First-principles data

Compound; System; Functional; Remark; Result
amorphous SiO2 surface with 4.1 OH groups per nm²; "band of the C-C stretch of CH bonded to two C (mixed with the bend of CH bonded to two C; the 3rd highest in wavenumber of 4 such; one mode per cell) at the reacting site after the step O-H* + SiPh(OMe)3 → O-SiPh(OMe)2* + MeOH, 1.5 nm² per periodic cell"; rev-vdW-DF2; "not checked against measurements; one small patch, and a learned potential made the glass; the product may have lower forms"; IR intensity per cell with the field normal to the surface 0.0 km/mol
adsorbate-free wurtzite-type ZnO(10-10); "surface O atom (bonded to 3 Zn, and to Sn of the adsorbate; 0.1 Å below the adsorbate-free surface's top heavy atom) beside the adsorbed product of the step Sn(NMe2)4 → Sn(NMe2)3* + NMe2*, adsorbed at a surface density of 0.75 × 10¹⁴ per cm²"; r2SCAN+rVV10; the product may have lower forms; "smallest bond length d(O–Zn) 1.99 Å; maximum bond distance r_max(O–Zn) 2.03 Å; oxygen–tin bond distance to the adsorbate 2.09 Å"
Si(111):H (one H per top Si atom) after exchange of 5.2 H per nm² for Cl; one impact of a neutral 25 eV Ar atom, incidence normal to the surface, impact site 0.1 Å from the uppermost Si atom, passing 0.10 Å from H sitting 1.5 Å above the top and 0.10 Å from Si sitting at the top, target at 0 K, depths relative to the host's topmost atom, positive down; r2SCAN molecular dynamics; one trajectory, not a mean; "total kinetic energy of the slab atoms after 1.2 fs 0.00 eV; total kinetic energy of the slab atoms after 7.1 fs 0.00 eV; total kinetic energy of the slab atoms after 13 fs 0.03 eV; total kinetic energy of the slab atoms after 19 fs 0.47 eV; total kinetic energy of the slab atoms after 22.2 fs 2.38 eV; total kinetic energy of the slab atoms after 26.2 fs 9.29 eV"
low-density amorphous structure of InGaZnO4 at 5.24 grams per cubic centimetre; "O atom (bonded to 2 In and 1 Ga; 2.99 Å from the defect) at an O vacancy (charge +2; the missing O was bonded to 1 In and 2 Ga; nearest metals Ga at 2.0 Å, In at 2.6 Å, Zn at 2.8 Å, Ga at 2.8 Å and Ga at 3.2 Å)"; DFT (r2SCAN); "not checked against measurements; a learned potential made the glass; includes a lasting rearrangement of the glass; without the cell's charged background, about 0.2 eV higher per unit of positive charge; with the core hole its sign may differ"; "ΔE_B(O 1s, initial state) with respect to the pristine-film O average -0.43 eV; initial-state ΔBE(O 1s) vs. the same atom without the defect 0.00 eV"